First-principles data

* Mn2Ni2Au (space group P4/mbm), on the lattice of Ti2Ni2Au: r2SCAN meta-GGA DOS within ~0.2 eV of EF 0.500 states/eV per atom, spin polarisation in the vicinity of the Fermi level -33.15 %, largest single-site spin moment (m_max) 3.866 μ_B
* Au2 Cu1 Pb1 Te4 (space group I-42m, #121): rMS-RPBEl DOS within ~0.2 eV of EF 0.500 states/eV per atom
* Ce1 Ir1 Sn3 (space group I4mm, #107), with the lattice vectors of CeIrGe3: r2SCAN meta-GGA DOS within ~0.2 eV of EF 1.311 states/eV per atom, spin polarisation in the vicinity of the Fermi level 70.97 %, largest single-site spin moment (m_max) 0.618 μ_B
* W2Ir3Pt3 (space group P-6m2): r2SCAN meta-GGA DOS within ~0.2 eV of EF 0.864 states/eV per atom
* Al1 Ga1 Ir2 Zr2 (space group P-6m2, #187): r²SCAN+rVV10 DOS within ~0.2 eV of EF 0.615 states/eV per atom
* Pb1 Sn1 Ti4 (space group P-6m2, #187): LAK DOS within ~0.2 eV of EF 0.527 states/eV per atom
* Hf4 Mn1 (space group Ibam, #72), (001) in-plane biaxial strain of +1%, no out-of-plane cell relaxation: r2SCAN meta-GGA DOS within ~0.2 eV of EF 1.023 states/eV per atom, spin polarisation in the vicinity of the Fermi level -4.79 %, largest single-site spin moment (m_max) 1.876 μ_B
* Ru3 Ti2 Y1 (space group P4/mmm, #123): DFT (PBEsol) DOS within ~0.2 eV of EF 0.382 states/eV per atom
* Ga2 Ir2 La1 (space group P4/nmm, #129): SCAN DOS within ~0.2 eV of EF 0.430 states/eV per atom
* Al1 As1 In1 Sb1 (space group Pmmn, #59): r2SCAN meta-GGA DOS within ~0.2 eV of EF 0.357 states/eV per atom
* Ru1 Ta1 (space group P4/mmm, #123), (100)-plane biaxial strain: -0.5%: HSE06 hybrid DFT DOS within ~0.2 eV of EF 0.651 states/eV per atom, mean Fermi velocity ⟨vF⟩ 7.750 10⁵ m/s
* Hf2 Se4 Te2 Ti1 (space group Cm, #8): DFT-LDA DOS within ~0.2 eV of EF 0.266 states/eV per atom
* Au1 Nb1 (space group P4/mmm, #123), (001) in-plane biaxial strain of +2%, no out-of-plane cell relaxation: DFT (PBEsol) DOS within ~0.2 eV of EF 0.865 states/eV per atom, mean Fermi velocity ⟨vF⟩ 5.211 10⁵ m/s, energy relative to the unstrained structure 15.33 meV atom⁻¹, ⟨σ∥⟩ (tension positive) 7.244 GPa
* Cu2 O5 Ru1 (space group I4mm, #107): r²SCAN+D3(BJ) DOS within ~0.2 eV of EF 0.225 states/eV per atom
* Ir3 Zn4 (space group R-3m, #166): MGGAC DOS within ~0.2 eV of EF 0.514 states/eV per atom
* NiAg2CuIn2 (space group P3m1), -4.5% biaxial strain in the (0001) plane: LAK DOS within ~0.2 eV of EF 0.288 states/eV per atom
* Ag1 Pt1 (space group R-3m, #166), at a pressure of 5 GPa: r2SCAN meta-GGA DOS within ~0.2 eV of EF 0.595 states/eV per atom, mean Fermi velocity ⟨vF⟩ 6.018 10⁵ m/s
* Al2 Co3 Ti2 (space group R3m, #160): r2SCAN meta-GGA DOS within ~0.2 eV of EF 0.751 states/eV per atom, largest single-site spin moment (m_max) 1.518 μ_B
* MnP-type PdGe (space group Pnma): r2SCAN meta-GGA DOS within ~0.2 eV of EF 0.237 states/eV per atom
* L12 TiPd3: r²SCAN+rVV10 DOS within ~0.2 eV of EF 0.486 states/eV per atom, mean Fermi velocity ⟨vF⟩ 2.306 10⁵ m/s
* ordered ScSn0.75Ge0.25 (space group Pmm2, #25): AM05 DOS within ~0.2 eV of EF 0.585 states/eV per atom
* V2W2Mo3 (space group C2/m), -1.5% biaxial strain in the (001) plane: r2SCAN meta-GGA (remark: doubtful: the average over energy may be far from the value at the Fermi level itself, and can even change the other way) DOS within ~0.2 eV of EF 0.485 states/eV per atom
* Al2 Cu1 Pt1 Ti2 (space group P-6m2, #187), uniaxial strain ε = -2.4% along [1-100]: r²SCAN+SOC DOS within ~0.2 eV of EF 0.858 states/eV per atom, energy relative to the unstrained structure 5.645 meV atom⁻¹, uniaxial stress (tension positive) -5.052 GPa
* CsCd4N2As (space group P4/mmm), on the lattice of CsZn4N2As: SCAN DOS within ~0.2 eV of EF 0.138 states/eV per atom
* Ag2 Au4 Li3 (space group C2/m, #12), with the lattice vectors of Au4Cu2Li3: HSE06 hybrid DFT DOS within ~0.2 eV of EF 0.208 states/eV per atom
* titanium monosulphide (TiS) (space group P-6m2, #187), at a pressure of 16 GPa: GFN1-xTB (tight binding) DOS within ~0.2 eV of EF 1.269 states/eV per atom, mean Fermi velocity ⟨vF⟩ 0.768 10⁵ m/s
* Li1 Pt2 Zr1 (space group P4/mmm, #123): DFT-LDA DOS within ~0.2 eV of EF 0.351 states/eV per atom, mean Fermi velocity ⟨vF⟩ 5.950 10⁵ m/s
* Au7 Cu2 (space group P-31m, #162): r2SCAN meta-GGA DOS within ~0.2 eV of EF 0.257 states/eV per atom
* Hf2Pt3Ni3 (space group Pmmm): rev-vdW-DF2 DOS within ~0.2 eV of EF 0.242 states/eV per atom
* Cd1 La2 Rh3 (space group R-3m, #166): DFT-LDA DOS within ~0.2 eV of EF 0.586 states/eV per atom
* Ir1 Mn3 (space group P6_3/mmc, #194), at a pressure of 2 GPa: r2SCAN meta-GGA DOS within ~0.2 eV of EF 1.036 states/eV per atom, Hill shear modulus 175.5 GPa, polycrystalline Young's modulus (Hill) 447.8 GPa, elastic stiffness coefficient c11 549.6 GPa, elastic stiffness coefficient c12 228.0 GPa, elastic stiffness coefficient c13 200.8 GPa
* La2Au6Al (space group P-3m1), +1.6% uniaxial strain along [0001], other dimensions held: r2SCAN meta-GGA DOS within ~0.2 eV of EF 0.422 states/eV per atom, uniaxial stress (tension positive) 2.128 GPa